Computed values

interstitial hydrogen near the interface between amorphous La2O3 and the underlying amorphous HfO2, amorphous HfO2 layer, 2.6 Å away from interface 1, bonded to 1 oxygen when the charge is +1, and to 1 hafnium and 2 lanthanum when it is -1 by DFT-r2SCAN (remark: one site in one model; a metastable level in HSE06; the H stays a proton, with its electrons on the stack's own atoms; a charge may be bound only by the small cell; its depth differs with its charge; the same calculation in HSE06 missed its lab check) => (0/-1) charge transition level above the VBM of amorphous La2O3 0.76 eV